Computed values

Crystal; Symmetry; Case; Theory; Remark; Result
conversion of adsorbed Ir(CH2CHCH2)(CO)3 and adsorbed oxygen into adsorbed Ir(CO)3 and adsorbed CH2CH(CH2)O on Ir(100); -; -; RPBE//rev-vdW-DF2; this method puts whole depositions too far uphill; ΔEr (each adsorbed species calculated separately) -0.29 eV
wurtzite GaN; P63mc; Zn on Ga's site next to interstitial Li, in its lowest form at each charge; DD-r2SCAN; not checked against measurements; "P_min (q = 0), lowest principal value of the elastic dipole tensor Pij (P > 0 for expansion) 6.6 eV; median of the three elastic dipole tensor eigenvalues for the defect with charge 0 (positive when the crystal tends to expand) 7.2 eV; largest principal value of the elastic dipole tensor in charge state 0 (positive for lattice expansion) 8.2 eV"
Si(OH)(CH3)(OSiH3)2 + S(O)2(OH)(OOH) → Si(OH)(OCH3)(OSiH3)2 + H2SO4 (in water); -; 1 molar in pure water, molecules treated as undissociated, explicit solvent omitted; LC-ωPBE-D3(BJ)/SMD//B3LYP-D4; checked against only a few measurements; G(products) − G(reactants) at 25 °C -347.1 kJ/mol
amorphous form of Ga2O3; -; hydroxyl's O at interstitial H (charge +1); LAK with a full core hole on r2SCAN geometries; "such values missed their lab check; a learned potential made the glass; some sites include a lasting rearrangement of the glass"; "O K-edge XAS centroid (528–548 eV, 1 eV broadening, calibrated to the measured ZnO peak, averaged over 31 sites) 539.70 eV; normalized first moment of the O K-edge XAS over 528–548 eV (1 eV broadening, energy axis aligned to the experimental ZnO peak, lowest of 31 sites) 539.11 eV; highest of 31 site-resolved oxygen K-edge absorption centroids (taken from 528 to 548 eV, spectra broadened by 1 eV and calibrated to the experimental ZnO peak) 540.19 eV; site-to-site variation (1σ) in the O K-edge XAS centroid energy across 31 sites 0.26 eV; site-averaged O K-edge XANES centroid for O coordinated by 2 Ga (26 sites, range 528–548 eV, broadening 1 eV, aligned to the experimental ZnO peak) 539.69 eV; site-averaged O K-edge XANES centroid for O coordinated by 3 Ga (5 sites, range 528–548 eV, broadening 1 eV, aligned to the experimental ZnO peak) 539.73 eV"
ordered Ga0.25Al0.75P; P-43m; Na at an interstitial site (Na(i)), ordered alloy; HSE; -; minimum Na–Ga interatomic distance in charge state +1 2.56 Å
amorphous ternary oxide containing indium and zinc in a mole ratio of 1 to 2; -; "O atom (bonded to 2 In and 2 Zn; 3.35 Å from the defect) at an O vacancy holding one H (charge -1; as H on metal; the missing O was bonded to 4 Zn; nearest metals Zn at 1.8 Å, Zn at 1.8 Å, Zn at 2.0 Å, Zn at 2.1 Å and Zn at 2.9 Å)"; r²SCAN; "such values missed their lab check; a learned potential made the glass; it may ionize in a larger cell; metals trap two of the electrons, and in HSE06 such forms are almost never as stable as charge +1; the sign means little, as η is near 1"; "¹⁷O QCC (C_Q) 2.09 MHz; quadrupolar asymmetry parameter ηQ 0.97"
SiO2 (amorphous, 4.1 surface F per nm²); -; "C atom (bonded to 3 H and N; one of 2 alike) of intact adsorbed HNMe2, adsorbate coverage of 0.69 per nm²"; r2SCAN on r2SCAN+rVV10 geometries; "one small patch, and a learned potential made the glass; the surface is metastable, as it has a lower form"; "Bader effective charge of carbon in the ground state 0.30 e; final-state partial charge on C from Bader analysis, including the charge of the core hole -0.79 e; extra electrons in the adsorbate's Bader volumes with the core hole relative to the ground state (overestimate of charge transfer) 0.09; spread of initial-state C 1s binding-energy shifts over like sites (maximum minus minimum) 0.15 eV"
atomic H adsorbed on Ru/Si-terminated CsCl-type RuSi(110) precovered with 10.3 Si per nm²; -; in-plane cell area 0.97 nm²; RPBE//rev-vdW-DF2; the same calculation in rev-vdW-DF2 missed its lab check on clean surfaces; "E_form (ref. H2(g)) -0.28 eV; change in adsorbate binding energy from the clean surface (positive = weakened, negative = strengthened) -0.19 eV"
product complex of the gas-phase protolysis Rh(hfac)(CO)2 + HCl → RhCl(CO)2 + Hhfac; -; "singlet; Hhfac: hexafluoroacetylacetone (enol), hfac: hexafluoroacetylacetonate"; ωB97X-D3(BJ); -; "ΔS(298 K, 1 bar) relative to separated reactants -122.8 J/(mol K); Σq_Hirshfeld (atoms of reactant 1) 0.17 e"
the reaction MoO2(acac)2(g) + Al(CH3)3(g) → Mo(s) + Al(acac)(CH3)2(g) + 1/2 CH3C(O)CHCCH2(g) + 7/2 HCHO(g); -; acac: acetylacetonate; ωB97M-V with measured sublimation enthalpies; this method missed its lab check; enthalpy change of the reaction at 298 K 2.30 eV
tantalum nitride (TaN); Fm-3m; free-standing (100) nanofilm (thickness 0.66 nm), 3-monolayer film, J ∥ [011], 300 K; r²SCAN; not checked against measurements; "conductance per unit width in the ballistic limit (Fermi energy shifted by -0.2 eV) 12.9 G₀/nm; conductance per unit width in the ballistic limit (Fermi energy shifted by -0.1 eV) 14.4 G₀/nm; conductance per unit width in the ballistic limit (Fermi energy shifted by +0.1 eV) 14.6 G₀/nm; conductance per unit width in the ballistic limit (Fermi energy shifted by +0.2 eV) 13.9 G₀/nm"
interstitial O near the interface of Al2O3 on 4H-SiC(0001); -; 0.4 Å into the amorphous Al2O3 from interface 2, the C face, (000-1), of 4H-SiC against Al2O3, bonded to 1 C + 2 Si at charge +2, bonded to 1 Al + 1 C at charge -2; HSE; "one site in one model; one charge is only metastable; this method missed its lab check; includes rebonding"; "vertical +1-to-0 level measured from the valence band maximum of 4H-SiC 1.39 eV; lattice relaxation energy following the vertical +1 → 0 transition 1.82 eV; mass-weighted displacement ΔQ between charge states +1 and 0 13.5 amu^½ Å"